{"compound": "AlAgRuMo5", "space_group": "Pmm2", "system": "Mo_{Ag}^0, 32 atoms per supercell", "method": "HSE", "remark": "doubtful: the average over energy may be far from the value at the Fermi level itself, and can even change the other way", "mean density of states in a window of roughly ±0.4 eV centred on EF [states/eV per atom]": 0.496}
{"compound": "Fe5Sb4", "space_group": "I4/m", "method": "GGA-PBEsol", "mean density of states in a window of roughly ±0.4 eV centred on EF [states/eV per atom]": 0.921, "spin polarization near the Fermi level [%]": -31.97, "maximum local spin moment [Bohr magnetons]": 2.119}
{"compound": "In5N2PAs2", "space_group": "Cm", "system": "Cu_{i}^0, 30 atoms per supercell", "method": "r²SCAN", "mean density of states in a window of roughly ±0.4 eV centred on EF [states/eV per atom]": 0.094}
{"compound": "Y2Pt", "space_group": "Pnma", "system": "Au substituting for Pt, 1 in 8", "method": "HSE", "mean density of states in a window of roughly ±0.4 eV centred on EF [states/eV per atom]": 0.753}
{"compound": "Mn2Fe2Co3Ni9", "space_group": "Pmm2", "system": "Pd substituting for Ni (site 9 of 9), 11.1% Pd", "method": "GGA-PBEsol", "mean density of states in a window of roughly ±0.4 eV centred on EF [states/eV per atom]": 1.031, "spin polarization near the Fermi level [%]": -12.48, "total spin moment ms of the cell [Bohr magnetons]": 20.92, "maximum local spin moment [Bohr magnetons]": 2.983}
{"compound": "In7Sr2Ge", "space_group": "P-4m2", "method": "r²SCAN+SOC", "mean density of states in a window of roughly ±0.4 eV centred on EF [states/eV per atom]": 0.297}
{"compound": "Ba6Pt2PdAu", "space_group": "R3", "method": "r²SCAN", "mean density of states in a window of roughly ±0.4 eV centred on EF [states/eV per atom]": 0.602}
{"compound": "GaPdO2", "space_group": "P63/mmc", "system": "Si_{Ga}, 25% Si doping", "method": "r²SCAN", "mean density of states in a window of roughly ±0.4 eV centred on EF [states/eV per atom]": 0.257}
{"compound": "Ti2TaSn", "space_group": "P42/mmc", "system": "neutral Sn vacancy, 32-atom cell", "method": "HSE", "mean density of states in a window of roughly ±0.4 eV centred on EF [states/eV per atom]": 1.098}
{"compound": "Sr2CuSi", "space_group": "R3m", "system": "Ca substituting for Sr (site 2 of 2), 1 in 26", "method": "mTASK", "mean density of states in a window of roughly ±0.4 eV centred on EF [states/eV per atom]": 0.425}
{"compound": "Lu2La2Te2SeS", "space_group": "P2/m", "method": "HSE", "mean density of states in a window of roughly ±0.4 eV centred on EF [states/eV per atom]": 0.342, "Hill shear modulus [GPa]": 31.90, "Young's modulus (Voigt–Reuss–Hill average) [GPa]": 83.08, "formation energy referenced to the P2/m phases of La4Te2SeS and Lu4Te2SeS [meV per atom]": 60.01, "νH": 0.302, "longitudinal acoustic velocity (polycrystalline average) [km s⁻¹]": 3.861}
{"compound": "Ru2CoAl3", "space_group": "P4/mmm", "system": "neutral Ru vacancy, 24-atom cell", "method": "LDA", "mean density of states in a window of roughly ±0.4 eV centred on EF [states/eV per atom]": 0.625}
{"compound": "In4Al2N5As", "space_group": "Cm", "system": "neutral In vacancy (site 1 of 4), 36-atom cell", "method": "GGA-PBEsol", "mean density of states in a window of roughly ±0.4 eV centred on EF [states/eV per atom]": 0.209}
{"compound": "Ni6Ti5Mg", "space_group": "C2/m", "system": "v_{Ti}^0 (site 2 of 3), 24 atoms per supercell", "method": "r²SCAN", "mean density of states in a window of roughly ±0.4 eV centred on EF [states/eV per atom]": 0.868}
{"compound": "CrRh3", "space_group": "Pm-3m", "system": "Cd substituting for Cr, 1 in 8", "method": "r²SCAN", "mean density of states in a window of roughly ±0.4 eV centred on EF [states/eV per atom]": 0.959, "spin polarization near the Fermi level [%]": 22.14, "total spin moment ms of the cell [Bohr magnetons]": 11.36, "maximum local spin moment [Bohr magnetons]": 2.858}
{"compound": "LaCa4Sr2", "space_group": "P3m1", "method": "r²SCAN+SOC", "mean density of states in a window of roughly ±0.4 eV centred on EF [states/eV per atom]": 1.323}